First-principles data

TiW₂CoB₃ [Cmcm, #63] was studied in DFT-r2SCAN, where its heat of formation equals -0.6 eV atom⁻¹.

Ni₂Sb₂Te₅ [Cm, #8] was studied in r2SCAN+rVV10, where its heat of formation equals -0.2 eV atom⁻¹.

VAl₃C₃ [R3m, #160] was studied in DFT-PBEsol, where its heat of formation equals 0.0 eV atom⁻¹.

Within DFT-r2SCAN, CaHf₅Pd [P1, #1] is found to have a heat of formation of -0.2 eV atom⁻¹.

LuVO₃ [Pnma, #62] was studied in r2SCANh, where its heat of formation equals -3.4 eV atom⁻¹.

Within r2SCAN+U, CoPtGa₂O₆ [Pbam, #55] is found to have a heat of formation of -1.6 eV atom⁻¹.

CsPbBi [Cmc2₁, #36] (spin polarisation off) was studied in DFT-r2SCAN, where its heat of formation equals -0.4 eV atom⁻¹.

VSi [P2₁3, #198] was studied in DFT-r2SCAN, where its heat of formation equals -0.5 eV atom⁻¹.

SrB₂O₃(OH)₂ [P2₁, #4] was studied in optB86b-vdW, where its heat of formation equals -2.3 eV atom⁻¹.

Within DFT-r2SCAN, SrMg₂Ge [Cmcm, #63] is found to have a heat of formation of -0.4 eV atom⁻¹.

YIn₃O₆ [P31m, #157] was studied in DFT-r2SCAN, where its heat of formation equals -2.3 eV atom⁻¹.

HgGe2Bi2 [P-1] was studied in r2SCAN+rVV10, where its heat of formation equals 0.0 eV atom⁻¹.